Ru5AuGa6 (Immm) by HSE06 -> near-Fermi-level density of states (DOS, window half-width ≈ 0.4 eV) 0.252 states/eV per atom
SnZnCrSe4 (Imma, orthorhombic), point defect Pb_Sn, site fraction 1/4 by HSE06 (remark: doubtful: the cells may be in different spin or electronic states, so their differences needn't come from the stated change) -> near-Fermi-level density of states (DOS, window half-width ≈ 0.4 eV) 0.188 states/eV per atom, spin polarization around the Fermi energy 57.29 %, net spin magnetic moment per cell 11.98 Bohr magnetons, largest atomic spin magnetic moment 3.244 Bohr magnetons
YAg2Al (Fm-3m, cubic) by TM (remark: doubtful: the k-mesh, or the interpolation on it, may be too coarse) -> near-Fermi-level density of states (DOS, window half-width ≈ 0.4 eV) 0.459 states/eV per atom
WMoGe2Si2 (P4/mmm) by mBEEF -> near-Fermi-level density of states (DOS, window half-width ≈ 0.4 eV) 0.159 states/eV per atom
Ti5Te4 (I4/m, tetragonal) by PBEsol -> near-Fermi-level density of states (DOS, window half-width ≈ 0.4 eV) 0.820 states/eV per atom
Ba2MoWO6 (Fm-3m, cubic) by r²SCAN+SOC -> near-Fermi-level density of states (DOS, window half-width ≈ 0.4 eV) 0.206 states/eV per atom, largest atomic spin magnetic moment 1.931 Bohr magnetons, largest absolute orbital contribution to an atom's magnetic moment 0.070 Bohr magnetons
HfZr5GaSb2 (Amm2, orthorhombic) by HISS -> near-Fermi-level density of states (DOS, window half-width ≈ 0.4 eV) 0.288 states/eV per atom, mixing energy relative to Hf6GaSb2 and Zr6GaSb2 in the P-62m structure -15.39 meV/atom
TiVInC (P-3m1), neutral Ti vacancy, 32-atom cell by v2-sregTM -> near-Fermi-level density of states (DOS, window half-width ≈ 0.4 eV) 0.634 states/eV per atom
Mo5Ge3C (P63/mcm, hexagonal), point defect N_C, site fraction 1/4 by r²SCAN+SOC -> near-Fermi-level density of states (DOS, window half-width ≈ 0.4 eV) 0.687 states/eV per atom
Sc4BiAs2 (P21/m, monoclinic), point defect Pb_Bi, site fraction 1/4 by optB88-vdW -> near-Fermi-level density of states (DOS, window half-width ≈ 0.4 eV) 0.668 states/eV per atom
Hf2TaS5Te (P1) by HSE06+D3(BJ) -> near-Fermi-level density of states (DOS, window half-width ≈ 0.4 eV) 0.274 states/eV per atom
TiRh6Al5 (Cmmm, orthorhombic) by HSE06 -> near-Fermi-level density of states (DOS, window half-width ≈ 0.4 eV) 0.348 states/eV per atom
La2Ir4AsP3 (P-4m2, tetragonal), point defect Sn_As, site fraction 1/4 by HSE06 -> near-Fermi-level density of states (DOS, window half-width ≈ 0.4 eV) 0.323 states/eV per atom
HfTiMoCo (F-43m, cubic) by HSE06 -> near-Fermi-level density of states (DOS, window half-width ≈ 0.4 eV) 0.473 states/eV per atom
Cu3Au-type PtNi3, point defect Li_Ni, site fraction 1/24 by PBEsol -> near-Fermi-level density of states (DOS, window half-width ≈ 0.4 eV) 1.459 states/eV per atom, spin polarization around the Fermi energy -48.55 %, net spin magnetic moment per cell 17.91 Bohr magnetons, largest atomic spin magnetic moment 0.807 Bohr magnetons
La3CoBi (R-3m, rhombohedral), point defect Al_Co, site fraction 1/7 by HSE06 -> near-Fermi-level density of states (DOS, window half-width ≈ 0.4 eV) 0.683 states/eV per atom
Hf6TiC5N2 (Cm, monoclinic), neutral point defect Va_Hf (site 6 of 6), periodic cell with 42 atoms by PBEsol -> near-Fermi-level density of states (DOS, window half-width ≈ 0.4 eV) 0.196 states/eV per atom
TiNbSe (P4/nmm, tetragonal) by r²SCAN+D3(BJ)-ATM -> near-Fermi-level density of states (DOS, window half-width ≈ 0.4 eV) 0.586 states/eV per atom
InGa3N2Sb2 (C2, monoclinic), point defect Sn_Sb, 12.5% Sn doping by HSE06 -> near-Fermi-level density of states (DOS, window half-width ≈ 0.4 eV) 0.118 states/eV per atom
Ti3AgAl4 (P2/m, monoclinic) by PBEsol -> near-Fermi-level density of states (DOS, window half-width ≈ 0.4 eV) 0.729 states/eV per atom
Ra2LuMoO6 (Fm-3m, cubic), neutral point defect Lu_Ra, periodic cell with 40 atoms by SOGGA -> near-Fermi-level density of states (DOS, window half-width ≈ 0.4 eV) 0.423 states/eV per atom
MgNbIrNi (F-43m) by MS-B86bl -> near-Fermi-level density of states (DOS, window half-width ≈ 0.4 eV) 0.828 states/eV per atom
HfTa2NbC4 (Pmm2), Ti substituting for Ta (site 2 of 2), 1 in 8 by HSE06 -> near-Fermi-level density of states (DOS, window half-width ≈ 0.4 eV) 0.264 states/eV per atom
Y8CP3Se3 (R-3m, rhombohedral), point defect Lu_Y (6-fold site), site fraction 1/16 by OFR2 -> near-Fermi-level density of states (DOS, window half-width ≈ 0.4 eV) 0.479 states/eV per atom
Hf2ZrTi3N6 (P3m1, trigonal) by HSE06 -> near-Fermi-level density of states (DOS, window half-width ≈ 0.4 eV) 0.233 states/eV per atom
Ba3Ca (P4/mmm, tetragonal), neutral point defect Va_Ba (next to 12 Ba and 2 Ca), periodic cell with 32 atoms by PBEsol -> near-Fermi-level density of states (DOS, window half-width ≈ 0.4 eV) 1.573 states/eV per atom
Nb2Ni2GeSi (Pmc21, orthorhombic) by r2SCAN -> near-Fermi-level density of states (DOS, window half-width ≈ 0.4 eV) 0.592 states/eV per atom
IrIn6Se2S (P1), Br substituting for Se (5-fold site), 1 in 6 by PBEsol (remark: doubtful: the average over energy may be far from the value at the Fermi level itself, and can even change the other way) -> near-Fermi-level density of states (DOS, window half-width ≈ 0.4 eV) 0.195 states/eV per atom
Ta5NbC6 (P-3m1, trigonal), neutral point defect Va_C (site 2 of 3), periodic cell with 48 atoms by r2SCAN -> near-Fermi-level density of states (DOS, window half-width ≈ 0.4 eV) 0.320 states/eV per atom
TiMn2 (Fd-3m, cubic), point defect Mg_Mn, site fraction 1/16 by r²SCAN+rVV10 (remark: doubtful) -> near-Fermi-level density of states (DOS, window half-width ≈ 0.4 eV) 0.742 states/eV per atom, spin polarization around the Fermi energy -0.84 %, net spin magnetic moment per cell 17.91 Bohr magnetons, largest atomic spin magnetic moment 3.057 Bohr magnetons
Pd3CuO6 (R3), neutral Cu-on-Pd antisite (site 1 of 3), 40-atom cell by HSE06 -> near-Fermi-level density of states (DOS, window half-width ≈ 0.4 eV) 0.339 states/eV per atom
Ir2AuZn4 (Cmmm, orthorhombic), neutral point defect Va_Zn (11-fold site), periodic cell with 28 atoms by LDA -> near-Fermi-level density of states (DOS, window half-width ≈ 0.4 eV) 0.376 states/eV per atom